DFT results

Pb3VO5 (space group Cmcm) by r2SCAN+U → ρ_calc 8.09 g/cm^3, ΔE vs. competing phases -15 meV/atom
TiAl2Si (space group I4/mmm) by r²SCAN → ρ_calc 3.64 g/cm^3, ΔE vs. competing phases 25 meV/atom, E_coh per atom 4.54 eV atom⁻¹, Fermi-level density of states 0.45 per eV per atom
Li2AgNbO4 (space group Cmcm) by r²SCAN → ρ_calc 4.39 g/cm^3, E_coh per atom 5.12 eV atom⁻¹
Tl2CdGeTe4 (space group I-42m) by r2SCAN+rVV10 → ρ_calc 7.24 g/cm^3, ΔE vs. competing phases -14 meV/atom, E_coh per atom 2.84 eV atom⁻¹
CaAlTeI2 (space group P3m1), spin-unpolarized by r2SCAN+rVV10 → ρ_calc 4.13 g/cm^3, E_coh per atom 3.53 eV atom⁻¹
Mn2Fe3F15 (space group C2/c) by r2SCAN+U → ρ_calc 3.66 g/cm^3, ΔE vs. competing phases 1 meV/atom
LiPdCrF6 (space group P-31c) by r2SCAN+U → ρ_calc 4.52 g/cm^3, ΔE vs. competing phases -16 meV/atom
MoO3 (molybdenum trioxide) (space group Pm) by r2SCAN+rVV10 → ρ_calc 4.66 g/cm^3, ΔE vs. competing phases 39 meV/atom, E_coh per atom 5.69 eV atom⁻¹; vs experimental value: MoO3 (Pnma): density 4.7 g/cm³ (given as relative density); MoO3 (orthorhombic, Pnma): cohesive energy 2136 kJ/mol, or 5.535 eV per atom (atomization energy at 0 K)
RbFeZnP2 (space group Cccm) by r²SCAN → ρ_calc 4.08 g/cm^3, E_coh per atom 3.23 eV atom⁻¹
RbNa2BO3 (space group Pmmn) by r²SCAN → ρ_calc 3.04 g/cm^3, ΔE vs. competing phases 81 meV/atom, E_coh per atom 4.58 eV atom⁻¹
BaBe2TiO5 (space group R3m) by r²SCAN → ρ_calc 4.87 g/cm^3, E_coh per atom 6.28 eV atom⁻¹
EuGe (space group Cmcm) by r2SCAN+rVV10 → ρ_calc 7.27 g/cm^3, E_coh per atom 4.07 eV atom⁻¹, Fermi-level density of states 0.82 per eV per atom
half-Heusler magnesium silver antimonide by r2SCAN+rVV10 → ρ_calc 6.19 g/cm^3, ΔE vs. competing phases 20 meV/atom, E_coh per atom 2.85 eV atom⁻¹, Fermi-level density of states 0.12 per eV per atom
La3SbSe3 (space group C2) by r2SCAN+rVV10 → ρ_calc 6.56 g/cm^3, ΔE vs. competing phases -2 meV/atom, E_coh per atom 5.49 eV atom⁻¹
Cr2S15 (space group R3) by GGA-PBE → ρ_calc 2.12 g/cm^3, ΔE vs. competing phases 74 meV/atom, E_coh per atom 3.35 eV atom⁻¹
Mn3CoNi2As3 (space group Imm2) by r²SCAN → ρ_calc 7.19 g/cm^3, ΔE vs. competing phases 31 meV/atom, E_coh per atom 3.95 eV atom⁻¹, Fermi-level density of states 0.36 per eV per atom
HgB2S4 (space group P-1) by r2SCAN+rVV10 → ρ_calc 3.84 g/cm^3, ΔE vs. competing phases 39 meV/atom, E_coh per atom 4.04 eV atom⁻¹
Na2Ba3C6S4 (space group R-3m) by r2SCAN+rVV10 → ρ_calc 3.53 g/cm^3, ΔE vs. competing phases 63 meV/atom, E_coh per atom 5.67 eV atom⁻¹, Fermi-level density of states 0.12 per eV per atom
Cu3ScS3 (space group C2/m) by r²SCAN → ρ_calc 4.59 g/cm^3, ΔE vs. competing phases 42 meV/atom, E_coh per atom 4.42 eV atom⁻¹
NaLiTe (space group P63/mmc) by r²SCAN → ρ_calc 3.51 g/cm^3, ΔE vs. competing phases 44 meV/atom, E_coh per atom 2.77 eV atom⁻¹
Tl2BiSbTe4 (space group R-3m) by rev-vdW-DF2 → ρ_calc 7.51 g/cm^3, ΔE vs. competing phases 3 meV/atom
CsKNaAs (space group F-43m) by r²SCAN → ρ_calc 3.51 g/cm^3, E_coh per atom 1.80 eV atom⁻¹
V5O11 (space group P-1) by r²SCAN → ρ_calc 3.55 g/cm^3, ΔE vs. competing phases 33 meV/atom, E_coh per atom 5.96 eV atom⁻¹
MnNi4Sb (space group F-43m) by r²SCAN → ρ_calc 8.92 g/cm^3, E_coh per atom 4.11 eV atom⁻¹, Fermi-level density of states 0.788 per eV per atom
Hf3Ga9Ge2 (space group P4/mmm) by GGA-PBE → ρ_calc 8.65 g/cm^3, ΔE vs. competing phases 68 meV/atom, E_coh per atom 3.85 eV atom⁻¹, Fermi-level density of states 0.35 per eV per atom
Rb2PtAl2S5 (space group Imm2) by r2SCAN+rVV10 → ρ_calc 3.87 g/cm^3, ΔE vs. competing phases 86 meV/atom, E_coh per atom 4.32 eV atom⁻¹
ScFeCo3B4 (space group Pmn21) by GGA-PBE → ρ_calc 6.37 g/cm^3, ΔE vs. competing phases 12 meV/atom, E_coh per atom 5.96 eV atom⁻¹, Fermi-level density of states 0.70 per eV per atom
Li3MnC (space group P3m1) by r²SCAN → ρ_calc 1.92 g/cm^3, E_coh per atom 3.05 eV atom⁻¹, Fermi-level density of states 0.407 per eV per atom
KCuHfS3 (space group Cmcm) by r2SCAN+rVV10 → ρ_calc 5.01 g/cm^3, ΔE vs. competing phases -91 meV/atom, E_coh per atom 4.98 eV atom⁻¹
UNb3B6 (space group Amm2) by GGA-PBE → ρ_calc 8.82 g/cm^3, E_coh per atom 7.14 eV atom⁻¹, Fermi-level density of states 0.60 per eV per atom
Nb2MoO8 (space group Cm), no spin by r²SCAN → ρ_calc 4.41 g/cm^3, E_coh per atom 6.32 eV atom⁻¹
Hf3Ni2IrAl3 (space group P-62m) by r²SCAN → ρ_calc 10.68 g/cm^3, E_coh per atom 5.93 eV atom⁻¹, Fermi-level density of states 0.49 per eV per atom